Computed values

1. barium cadmium oxide (Ba2CdO3) in Pnma: MACE-MPA-0 (machine-learned potential) enthalpy of formation -2.16 eV atom⁻¹
2. CoReO4 in Cmmm: LDA enthalpy of formation -1.78 eV atom⁻¹
3. silver sodium indium telluride (AgNaIn2Te4) in I-42m: PET-OMat-S (machine-learned potential) enthalpy of formation -0.43 eV atom⁻¹
4. intermetallic Y2Pt4InGa in P-3m1: LDA (remark: doubtful: it includes the strain energy of another functional's geometry) enthalpy of formation -0.99 eV atom⁻¹